Calculations on cyclo[C(CH$_{3}$)(SiCl)CHCHCHCH]* → MeCp* + SiCl* on Si-terminated PtSi(011) (b < a < c) with rev-vdW-DF2 yield a C-Si bond length in the transition state (breaking bond) of 2.87 angstrom, a magnitude of the imaginary frequency at the transition state in the rigid-slab approximation of 115 cm^-1, a total net Bader charge of the adsorbed species in the TS geometry of -0.63 e and a zero-point energy correction to the forward activation energy of -0.05 eV.